Computed values

β-Si₃N₄ in #176, point defect La(Si), orientationally averaged, -1 charge state, La displaced on relaxation into an interstitial–vacancy-like pair, without phonon–carrier scattering / HSE06 (partly with r2SCAN force constants) + T-matrix and Boltzmann transport (remark: the same calculation in r2SCAN missed its lab check on dopants that give free carriers; the defect's scattering is probably a little low; this method makes the pure crystal's conductivity far too high; a defect's relative effect may be much too large) / threshold defect concentration (lowering the lattice thermal conductivity at 300 K by 10%): 2e+18 cm⁻³ / threshold defect concentration (lowering the lattice thermal conductivity at 300 K by 50%): 2.7e+19 cm⁻³
GaP, point defect Zr(Ga), q = +1, without phonon-carrier scattering / PBEsol (partly with r2SCAN force constants) + T-matrix and Boltzmann transport (remark: the same calculation in r2SCAN missed its lab check on dopants that give free carriers; the defect's scattering is probably a little low; from a small supercell, whose images affect the defect strongly) / threshold defect concentration (lowering the lattice thermal conductivity at 300 K by 10%): 1.5e+18 cm⁻³ / threshold defect concentration (lowering the lattice thermal conductivity at 300 K by 50%): 3.2e+19 cm⁻³
GaN, point defect Ti(Ga), q = +1, w/o free-carrier scattering, directional avg. / PBEsol (partly with r2SCAN force constants) + T-matrix and Boltzmann transport (remark: the same calculation in r2SCAN missed its lab check on dopants that give free carriers; the defect's scattering is probably a little low; from a small supercell, whose images affect the defect strongly) / threshold defect concentration (lowering the lattice thermal conductivity at 300 K by 10%): 2.7e+19 cm⁻³ / threshold defect concentration (lowering the lattice thermal conductivity at 300 K by 50%): 4.4e+20 cm⁻³
4H-SiC, point defect Ta(C), 4H polytype, C k site, charge state +1, Ta relaxed off-site, free-carrier scattering neglected, directionally averaged / r2SCAN + T-matrix and Boltzmann transport (remark: this method missed its lab check on dopants that give free carriers; the defect's scattering is probably a little low) / threshold defect concentration (lowering the lattice thermal conductivity at 300 K by 10%): 7.9e+17 cm⁻³ / threshold defect concentration (lowering the lattice thermal conductivity at 300 K by 50%): 1.8e+19 cm⁻³
ZnO, point defect Si(Zn), q = +2, w/o free-carrier scattering, directional avg. / PBEsol (partly with r2SCAN force constants) + T-matrix and Boltzmann transport (remark: the same calculation in r2SCAN missed its lab check on dopants that give free carriers; the defect's scattering is probably a little low) / threshold defect concentration (lowering the lattice thermal conductivity at 300 K by 10%): 2.4e+19 cm⁻³ / threshold defect concentration (lowering the lattice thermal conductivity at 300 K by 50%): 3.5e+20 cm⁻³
rutile GeO2 in P42/mnm, As on Ge's site, charge +1, no free-carrier scattering, averaged over directions / r2SCAN + T-matrix and Boltzmann transport (remark: this method missed its lab check on dopants that give free carriers; the defect's scattering is probably a little low; the change in the bonds probably reaches beyond the atoms calculated) / threshold defect concentration (lowering the lattice thermal conductivity at 300 K by 10%): 3.1e+20 cm⁻³
Ge, point defect Ga(Ge), q = -1, without phonon-carrier scattering / PBEsol (partly with r2SCAN force constants) + T-matrix and Boltzmann transport (remark: the same calculation in r2SCAN missed its lab check on dopants that give free carriers; the host's gap nearly or wholly closes in this functional) / threshold defect concentration (lowering the lattice thermal conductivity at 300 K by 10%): 1.9e+20 cm⁻³
GaAs, point defect O(As), charge state 0, 1 unpaired spin, O displaced from the lattice site / r2SCAN + T-matrix and Boltzmann transport (remark: this method missed its lab check; leaves out scattering by the defect's spin or reorientation) / threshold defect concentration (lowering the lattice thermal conductivity at 300 K by 10%): 5.9e+18 cm⁻³ / threshold defect concentration (lowering the lattice thermal conductivity at 300 K by 50%): 9.1e+19 cm⁻³
alpha-Al₂O₃ in #167, point defect C(O), orientationally averaged, +4 charge state, C displaced on relaxation into an interstitial–vacancy-like pair, without phonon–carrier scattering / r2SCAN + T-matrix and Boltzmann transport (remark: this method missed its lab check on dopants that give free carriers; the defect's scattering is probably a little low) / threshold defect concentration (lowering the lattice thermal conductivity at 300 K by 10%): 1.6e+19 cm⁻³ / threshold defect concentration (lowering the lattice thermal conductivity at 300 K by 50%): 2.4e+20 cm⁻³
monoclinic HfO₂, V_O, +2 charged defects on 4-coordinated O sites, excluding scattering by free electrons and holes, mean over crystal directions / HSE06 (partly with r2SCAN force constants) + T-matrix and Boltzmann transport (remark: the same calculation in r2SCAN missed its lab check on dopants that give free carriers; the defect's scattering is probably a little low; the host's anharmonic force constants fit less well than usual; a lower structure may have been missed; this charge state may not be the stable one) / threshold defect concentration (lowering the lattice thermal conductivity at 300 K by 10%): 3.3e+19 cm⁻³ / threshold defect concentration (lowering the lattice thermal conductivity at 300 K by 50%): 5.2e+20 cm⁻³
GaSb, point defect Mg(Ga), q = -1, without phonon-carrier scattering / r2SCAN + T-matrix and Boltzmann transport (remark: this method missed its lab check on dopants that give free carriers; the defect's scattering is probably a little low) / threshold defect concentration (lowering the lattice thermal conductivity at 300 K by 10%): 1.3e+19 cm⁻³ / threshold defect concentration (lowering the lattice thermal conductivity at 300 K by 50%): 2e+20 cm⁻³
AlN, point defect Bᵢ, q = +1, w/o free-carrier scattering, directional avg. / HSE06 (partly with r2SCAN force constants) + T-matrix and Boltzmann transport (remark: the same calculation in r2SCAN missed its lab check on dopants that give free carriers; the defect's scattering is probably a little low) / threshold defect concentration (lowering the lattice thermal conductivity at 300 K by 10%): 5.1e+18 cm⁻³ / threshold defect concentration (lowering the lattice thermal conductivity at 300 K by 50%): 8.4e+19 cm⁻³
diamond (C), point defect Te(C), q = -1, spin 1/2, with off-center relaxation of Te, phonon-electron scattering omitted / r2SCAN + T-matrix and Boltzmann transport (remark: this method missed its lab check on dopants that give free carriers; leaves out scattering by the defect's spin or reorientation) / threshold defect concentration (lowering the lattice thermal conductivity at 300 K by 10%): 6.8e+17 cm⁻³ / threshold defect concentration (lowering the lattice thermal conductivity at 300 K by 50%): 9.4e+18 cm⁻³
α-Ga₂O₃ in #167, point defect Al(Ga), neutral defect, directionally averaged / PBEsol (partly with r2SCAN force constants) + T-matrix and Boltzmann transport (remark: the same calculation in r2SCAN missed its lab check) / threshold defect concentration (lowering the lattice thermal conductivity at 300 K by 10%): 4.5e+20 cm⁻³
MgO, point defect La(Mg), q = +1, without phonon-carrier scattering / r2SCAN + T-matrix and Boltzmann transport (remark: this method missed its lab check on dopants that give free carriers; the defect's scattering is probably a little low) / threshold defect concentration (lowering the lattice thermal conductivity at 300 K by 10%): 1.4e+19 cm⁻³ / threshold defect concentration (lowering the lattice thermal conductivity at 300 K by 50%): 2e+20 cm⁻³
monoclinic ZrO₂, point defect Sb(Zr), q = +1, w/o free-carrier scattering, directional avg. / r2SCAN + T-matrix and Boltzmann transport (remark: this method missed its lab check on dopants that give free carriers; the defect's scattering is probably a little low; the host's anharmonic force constants fit less well than usual) / threshold defect concentration (lowering the lattice thermal conductivity at 300 K by 10%): 4.5e+19 cm⁻³ / threshold defect concentration (lowering the lattice thermal conductivity at 300 K by 50%): 8.1e+20 cm⁻³
tetragonal rutile SnO₂, point defect Sb(Sn), q = +1, w/o free-carrier scattering, directional avg. / r2SCAN + T-matrix and Boltzmann transport (remark: this method missed its lab check on dopants that give free carriers; the defect's scattering is probably a little low) / threshold defect concentration (lowering the lattice thermal conductivity at 300 K by 10%): 2.9e+20 cm⁻³
cubic BN, point defect As(B), q = +2, without phonon-carrier scattering / r2SCAN + T-matrix and Boltzmann transport (remark: this method missed its lab check on dopants that give free carriers; the defect's scattering is probably a little low) / threshold defect concentration (lowering the lattice thermal conductivity at 300 K by 10%): 3e+18 cm⁻³ / threshold defect concentration (lowering the lattice thermal conductivity at 300 K by 50%): 6.2e+19 cm⁻³
cubic BAs, point defect Fe(B), q = +1, without phonon-carrier scattering / HSE06 (partly with r2SCAN force constants) + T-matrix and Boltzmann transport (remark: the same calculation in r2SCAN missed its lab check on dopants that give free carriers; from a small supercell, whose images affect the defect strongly) / threshold defect concentration (lowering the lattice thermal conductivity at 300 K by 10%): 4.6e+17 cm⁻³ / threshold defect concentration (lowering the lattice thermal conductivity at 300 K by 50%): 5.1e+18 cm⁻³
zinc blende GeSi, point defect Mg(Si), ordered cell, defect charge -2, scattering by free carriers not included / HSE06 (partly with r2SCAN force constants) + T-matrix and Boltzmann transport (remark: the same calculation in r2SCAN missed its lab check on dopants that give free carriers; the change in the bonds probably reaches beyond the atoms calculated; the real, disordered material conducts heat much less well) / threshold defect concentration (lowering the lattice thermal conductivity at 300 K by 10%): 2.6e+18 cm⁻³ / threshold defect concentration (lowering the lattice thermal conductivity at 300 K by 50%): 4.8e+19 cm⁻³
ZnInGaO₄ in #160, point defect Mg(In), orientationally averaged, ordered configuration, -1 charge state, without scattering by free carriers / PBEsol (partly with r2SCAN force constants) + T-matrix and Boltzmann transport (remark: the same calculation in r2SCAN missed its lab check on dopants that give free carriers; the defect's scattering is probably a little low; the real, disordered material conducts heat much less well) / threshold defect concentration (lowering the lattice thermal conductivity at 300 K by 10%): 1.4e+20 cm⁻³
InP, point defect Ta(In), q = +2, without phonon-carrier scattering / PBEsol (partly with r2SCAN force constants) + T-matrix and Boltzmann transport (remark: the same calculation in r2SCAN missed its lab check on dopants that give free carriers; the defect's scattering is probably a little low; from a small supercell, whose images affect the defect strongly) / threshold defect concentration (lowering the lattice thermal conductivity at 300 K by 10%): 3.3e+18 cm⁻³ / threshold defect concentration (lowering the lattice thermal conductivity at 300 K by 50%): 4.8e+19 cm⁻³
zinc blende BP, point defect W(B), q = -1, without phonon-carrier scattering / HSE06 (partly with r2SCAN force constants) + T-matrix and Boltzmann transport (remark: the same calculation in r2SCAN missed its lab check on dopants that give free carriers; from a small supercell, whose images affect the defect strongly) / threshold defect concentration (lowering the lattice thermal conductivity at 300 K by 10%): 9.2e+17 cm⁻³ / threshold defect concentration (lowering the lattice thermal conductivity at 300 K by 50%): 1.7e+19 cm⁻³
bixbyite In₂O₃, point defect P(In), In site with C2 symmetry, charge state +2, free-carrier scattering neglected / r2SCAN + T-matrix and Boltzmann transport (remark: this method missed its lab check on dopants that give free carriers; the defect's scattering is probably a little low) / threshold defect concentration (lowering the lattice thermal conductivity at 300 K by 10%): 1.2e+19 cm⁻³ / threshold defect concentration (lowering the lattice thermal conductivity at 300 K by 50%): 2.1e+20 cm⁻³